Calculated properties

Mg3Zn5O8 (P3m1)
functional: r²SCAN
atomic volume: 11.8 Å³/atom